DFT results

crystal; space group; theory; EST (hole) [eV]; depth of the in-gap state of the self-trapped hole [eV]
PbZrO₃; #148; r2SCAN+rVV10; 0.13; 0.91